{"formula": "Σ5 (001) twist grain boundary in diamond-cubic Si", "xc": "r2SCAN meta-GGA", "remark": "not checked against measurements", "W_sep [J m-2]": 2.68}